Simulation summary

a slab model of the antipolar orthorhombic Pbca ZrO2 (010) surface (free-standing, 4 cation layers) (Miller indices referred to a 10.1 × 5.3 × 5.1 Å cell, clean surface) was studied in r2SCAN on r2SCAN+rVV10 geometries (remark: not checked against measurements), where its γ_surf (mean of both faces) equals 1.68 J m⁻², its relative energy ΔE referenced to monoclinic P21/c bulk equals 712.5 meV per cation, its energy of the parent bulk crystal relative to the bulk monoclinic (P21/c) phase equals 39.8 meV per cation and its vacuum-level difference ΔE_vac between the two sides (absolute value) equals 0.00 eV.